## CuAg$_{3}$Hg$_{2}$Si$_{2}$S$_{8}$ (P1)
GW (G0W0 from PBE) results
calculated energy gap: 1.2 eV

## ordered CdTe$_{0.125}$Se$_{0.5}$S$_{0.375}$ (P3m1)
HSE06 results
calculated energy gap: 1.7 eV

## LiYBr$_{4}$ (P2/m)
TASK results
calculated energy gap: 4.5 eV

## CrMnSe$_{4}$ (P2/m), 2D slab, layer count 1
HSE06 results
calculated energy gap: 0.0 eV

## SrNiCu2Ga4 (R-3m), (10-10) surface, 4.7 Å film
HSE03 results
calculated energy gap: 0.0 eV

## Cu$_{3}$AgZn$_{2}$Ge$_{2}$Se$_{8}$ (C2)
optPBE-vdW results
calculated energy gap: 0.0 eV

## HfZr2Pt2NiAl3 (Amm2)
MGGAC results
calculated energy gap: 0.0 eV

## Sr$_{2}$SbBr (R-3m), (11-20) face, slab thickness = 7.1 Å
BEEF-vdW results
calculated energy gap: 0.2 eV